Computed values

Calculations on indium sulfide (#12) (under biaxial strain of +3% in the (001) plane) with r2SCAN yield an average ε∞ of 6.995 and a long-wavelength refractive index n∞ averaged over polarisation directions of 2.645. Measurements on In2S3 (β, I41/amd) find an electronic permittivity of 6.5 (300 K, n-type). Measurements on In2S3 (γ, P-3m1) find a refractive index of 3.06 (300 K, As-doped).

With r2SCAN, we obtain for Na2SrSnBr6 (R3) (remark: doubtful: two programs disagree under PBEsol) a harmonic mean of the directional hole effective masses of 4.773 m_0.

With LDA, we obtain for K2C4N4IBr (#12) a theoretical E_gap of 4.41 eV.

Calculations on Hf2TiAu9 (#164) with optB88-vdW yield a magnetic moment of 0.16 μ_B/atom.

With GAM, we obtain for hafnium digermanide (#70) (cell parameters taken from TiGe2) a theoretical E_gap of 0.00 eV. As measured, unstrained HfGe2 (Cmcm) has a band gap of 0 eV (a metal, no gap).

With HSE06, we obtain for scandium(III) selenide (#62) (+4.5% biaxial strain parallel to (001), zero out-of-plane strain) a lowest zone-centre optic mode frequency (negative when imaginary) of 20.42 cm-1.

With r2SCAN, we obtain for Ni2Ga (#140) (under 8 GPa pressure) an a-axis lattice constant of 5.339 Å, a theoretical density of 8.982 g/cm3, an average nearest-neighbor distance ⟨dNN⟩ of 2.326 Å and an avg. NN distance at the Ga site (10 neighbors) of 2.374 Å.

With HISS, we obtain for V7Cr (#115) a D(E) averaged from about 0.4 eV below to about 0.4 eV above EF of 0.572 states/eV per atom, a max. Γ phonon freq. (computed cell) of 357.2 cm-1 and a ΔE_mix vs. Pm-3n Cr and Pm-3n V of -47.17 meV atom⁻¹.